Calculated properties

Al$_{6}$Fe$_{5}$Mn in P4/mmm, under +2.25% shear between [110] and [001]; PBEsol; average distance from each atom to its closest neighbor 2.447 angstrom; min. Al–1NN distance 2.424 angstrom; maximum first-shell bond length around aluminum 2.856 angstrom